Q: What does r²SCAN+rVV10 give for ZrOSe in P4/nmm?
A: The modulus of rigidity (G) is 46 GPa and the elastic modulus is 111 GPa.

Q: What does r²SCAN+U give for Mn3(AsO4)(OH)4 in Pnma?
A: The modulus of rigidity (G) is 33 GPa and the elastic modulus is 85 GPa.

Task: estimate the r²SCAN result for intermetallic TiNbMn3Al in P63mc.
Answer: modulus of rigidity (G) 88 GPa and elastic modulus 201 GPa

Task: estimate the r²SCAN+U result for LiMnPO4 in Pnma.
Answer: modulus of rigidity (G) 46 GPa and elastic modulus 119 GPa

Task: estimate the r²SCAN result for CoPd5Si2 in P21/m.
Answer: modulus of rigidity (G) 46 GPa and elastic modulus 125 GPa

Task: estimate the r²SCAN+U result for SrFeO(BO3) in Pnma.
Answer: modulus of rigidity (G) 48 GPa and elastic modulus 126 GPa

Q: What does r²SCAN give for orthorhombic SiS2?
A: The modulus of rigidity (G) is 6 GPa and the elastic modulus is 16 GPa.

Q: What does r²SCAN give for Ta4Nb2Fe7H3 (tantalum niobium iron hydride) in R32?
A: The modulus of rigidity (G) is 85 GPa and the elastic modulus is 219 GPa.

Q: What does r²SCAN give for La3TiP5 (lanthanum titanium phosphide) in P63/mcm?
A: The modulus of rigidity (G) is 45 GPa and the elastic modulus is 113 GPa.

Task: estimate the r²SCAN result for ReSi18(NH)9(NH2)N20 in P1.
Answer: modulus of rigidity (G) 87 GPa and elastic modulus 204 GPa

Task: estimate the r²SCAN+rVV10 result for AgCdGaTe3 (silver cadmium gallium telluride) in Cm.
Answer: modulus of rigidity (G) 15 GPa and elastic modulus 40 GPa

Task: estimate the r²SCAN result for Na4Li7Cu3SnTe9 in C2221.
Answer: modulus of rigidity (G) 16 GPa and elastic modulus 40 GPa

Task: estimate the r²SCAN result for W5Si3 in I4/mcm.
Answer: modulus of rigidity (G) 136 GPa and elastic modulus 353 GPa

Task: estimate the r²SCAN+rVV10 result for K2PrCl5 (potassium praseodymium chloride) in Pnma.
Answer: modulus of rigidity (G) 14 GPa and elastic modulus 34 GPa

Task: estimate the r²SCAN+U result for BaCuInF7 in C2/c.
Answer: modulus of rigidity (G) 27 GPa and elastic modulus 69 GPa

Task: estimate the r²SCAN+rVV10 result for keutschite (AgCu2AsS4).
Answer: modulus of rigidity (G) 23 GPa and elastic modulus 63 GPa

Task: estimate the r²SCAN+rVV10 result for Mg2Be2ON2 in R-3m.
Answer: modulus of rigidity (G) 167 GPa and elastic modulus 388 GPa

Task: estimate the r²SCAN+rVV10 result for Zr2SnSe6 (zirconium tin selenide) in P-31m.
Answer: modulus of rigidity (G) 19 GPa and elastic modulus 47 GPa

Q: What does r²SCAN give for TaReC (tantalum rhenium carbide) in P4/nmm?
A: The modulus of rigidity (G) is 215 GPa and the elastic modulus is 536 GPa.

Q: What does r²SCAN give for CsSc3In3(NO2)F20 in P-1?
A: The modulus of rigidity (G) is 20 GPa and the elastic modulus is 48 GPa.

Task: estimate the r²SCAN+rVV10 result for BiMnO2F in Cc.
Answer: modulus of rigidity (G) 26 GPa and elastic modulus 69 GPa

Task: estimate the r²SCAN result for scheelite-type LuVO4.
Answer: modulus of rigidity (G) 67 GPa and elastic modulus 177 GPa

Q: What does r²SCAN+U+rVV10 give for Cu4PtO5 (copper platinum oxide) in P42/m?
A: The modulus of rigidity (G) is 36.4 GPa and the elastic modulus is 102 GPa.

Task: estimate the r²SCAN result for Mg2Ti3O8 (magnesium titanium oxide) in P63mc.
Answer: modulus of rigidity (G) 70 GPa and elastic modulus 181 GPa

Task: estimate the r²SCAN result for HBO2 in P212121.
Answer: modulus of rigidity (G) 89 GPa and elastic modulus 198 GPa

Q: What does r²SCAN+rVV10 give for K4Mg2OsTaO6F6 in P3m1?
A: The modulus of rigidity (G) is 48 GPa and the elastic modulus is 122 GPa.

Q: What does r²SCAN give for intermetallic Co8Ni5 in R-3m?
A: The modulus of rigidity (G) is 60 GPa and the elastic modulus is 165 GPa.

Task: estimate the r²SCAN result for TiGeO4 in I41/a.
Answer: modulus of rigidity (G) 57.3 GPa and elastic modulus 158 GPa

Task: estimate the r²SCAN result for FeAl3N4 (iron aluminum nitride) in P-42m.
Answer: modulus of rigidity (G) 108 GPa and elastic modulus 276 GPa

Q: What does r²SCAN+U give for CoAlO3 (cobalt aluminum oxide) in R3c (non-spin-polarized)?
A: The modulus of rigidity (G) is 167 GPa and the elastic modulus is 414 GPa.

Q: What does r²SCAN+U give for Al2VSi2O8 in P-3?
A: The modulus of rigidity (G) is 59 GPa and the elastic modulus is 154 GPa.

Task: estimate the r²SCAN+rVV10 result for Ba3Mn2As2Te2 in R-3m.
Answer: modulus of rigidity (G) 26 GPa and elastic modulus 65 GPa